[DFT (r2SCAN)] a-InGaZnO4 model prepared by cooling at 270 K/ps, O atom (bonded to 1 In and 3 Zn; 3.16 Å from the defect) at interstitial H (charge -1; as a hydroxyl; nearest metals Zn at 2.4 Å, Zn at 2.5 Å, Ga at 2.5 Å, Zn at 2.9 Å and Zn at 3.1 Å) (remark: not checked against measurements; a learned potential made the glass; metals trap two of the electrons, and in HSE06 such forms are almost never as stable as charge +1; without the cell's charged background, about 0.2 eV higher per unit of positive charge; with the core hole its sign may differ): ΔEB(O 1s, initial state) with respect to the pristine-film O average = 0.15 eV, O 1s binding energy shift without final-state effects, relative to the same atom in the absence of the defect = 0.07 eV
[DFT (r2SCAN)] amorphous InGaZnO_x (In/Ga/Zn molar ratio 1/3/6), O atom (bonded to 1 In, 1 Ga and 2 Zn; 3.13 Å from the defect) at interstitial H (charge -1; as a hydroxyl; nearest metals Zn at 2.5 Å, Zn at 2.6 Å, Zn at 2.7 Å, Ga at 2.8 Å and Ga at 2.8 Å) (remark: not checked against measurements; a learned potential made the glass; metals trap two of the electrons, and in HSE06 such forms are almost never as stable as charge +1; without the cell's charged background, about 0.2 eV higher per unit of positive charge; with the core hole its sign may differ): ΔEB(O 1s, initial state) with respect to the pristine-film O average = -0.26 eV, O 1s binding energy shift without final-state effects, relative to the same atom in the absence of the defect = -0.25 eV
[DFT (r2SCAN)] amorphous InGaZnO_x (In/Ga/Zn molar ratio 1/4/1), O atom (bonded to 1 In, 1 Ga and 1 Zn; 3.44 Å from the defect) at an O vacancy holding one H (charge -1; as H on metal; the missing O was bonded to 1 In and 2 Ga; nearest metals Ga at 1.5 Å, In at 1.6 Å, Ga at 2.3 Å, Ga at 3.3 Å and Zn at 3.6 Å) (remark: not checked against measurements; a learned potential made the glass; metals trap two of the electrons, and in HSE06 such forms are almost never as stable as charge +1; without the cell's charged background, about 0.2 eV higher per unit of positive charge; with the core hole its sign may differ): ΔEB(O 1s, initial state) with respect to the pristine-film O average = -0.26 eV, O 1s binding energy shift without final-state effects, relative to the same atom in the absence of the defect = 0.05 eV
[DFT (r2SCAN)] amorphous oxide of In and Ga in the atomic ratio 1:1, O atom (of a hydroxyl; neighbours In at 2.18 Å (which has 6 O), In at 2.19 Å (6 O); H at 0.981 Å; 0.98 Å from the defect) at interstitial H (charge +1; as a hydroxyl; nearest metals In at 2.7 Å, In at 2.7 Å, In at 2.7 Å, Ga at 3.0 Å and In at 3.3 Å) (remark: not checked against measurements; a learned potential made the glass; without the cell's charged background, about 0.2 eV higher per unit of positive charge; with the core hole its sign may differ): ΔEB(O 1s, initial state) with respect to the pristine-film O average = 0.26 eV, O 1s binding energy shift without final-state effects, relative to the same atom in the absence of the defect = 0.58 eV
[DFT (r2SCAN)] amorphous oxide of Ga and Zn in the atomic ratio 2:1, O atom (bonded to 3 Ga; 2.83 Å from the defect) at an O vacancy (charge +2; the missing O was bonded to 3 Ga; nearest metals Ga at 2.2 Å, Ga at 2.2 Å, Ga at 2.8 Å, Ga at 3.3 Å and Zn at 3.4 Å) (remark: not checked against measurements; a learned potential made the glass; includes a lasting rearrangement of the glass; without the cell's charged background, about 0.2 eV higher per unit of positive charge; with the core hole its sign may differ): ΔEB(O 1s, initial state) with respect to the pristine-film O average = 1.03 eV, O 1s binding energy shift without final-state effects, relative to the same atom in the absence of the defect = 0.10 eV
[DFT (r2SCAN)] amorphous oxide of In and Ga in the atomic ratio 1:5, O atom (bonded to 3 Ga; 3.06 Å from the defect) at interstitial H (charge -1; as H on metal; nearest metals Ga at 1.7 Å, In at 2.0 Å, Ga at 3.1 Å, Ga at 3.2 Å and Ga at 3.2 Å) (remark: not checked against measurements; a learned potential made the glass; usually not the lowest form at this charge; includes a lasting rearrangement of the glass; without the cell's charged background, about 0.2 eV higher per unit of positive charge; with the core hole its sign may differ): ΔEB(O 1s, initial state) with respect to the pristine-film O average = -0.19 eV, O 1s binding energy shift without final-state effects, relative to the same atom in the absence of the defect = 0.04 eV
[DFT (r2SCAN)] amorphous InGaZnO_x (In/Ga/Zn molar ratio 5/1/6), O atom (bonded to 3 In and 1 Zn; 2.99 Å from the defect) at interstitial H (charge +1; as a hydroxyl; nearest metals Zn at 2.5 Å, In at 2.5 Å, Ga at 2.6 Å, Zn at 2.7 Å and Zn at 3.0 Å) (remark: not checked against measurements; a learned potential made the glass; includes a lasting rearrangement of the glass; without the cell's charged background, about 0.2 eV higher per unit of positive charge; with the core hole its sign may differ): ΔEB(O 1s, initial state) with respect to the pristine-film O average = 0.20 eV, O 1s binding energy shift without final-state effects, relative to the same atom in the absence of the defect = 0.24 eV
[DFT (r2SCAN)] amorphous In-Ga-Zn oxide (In:Ga:Zn = 2:1:2), O atom (bonded to 2 Ga and 2 Zn; 2.99 Å from the defect) at interstitial H (charge +1; as a hydroxyl; nearest metals Ga at 2.3 Å, Ga at 2.3 Å, Zn at 2.7 Å, In at 2.8 Å and Zn at 3.0 Å) (remark: not checked against measurements; a learned potential made the glass; without the cell's charged background, about 0.2 eV higher per unit of positive charge; with the core hole its sign may differ): ΔEB(O 1s, initial state) with respect to the pristine-film O average = -0.07 eV, O 1s binding energy shift without final-state effects, relative to the same atom in the absence of the defect = 0.13 eV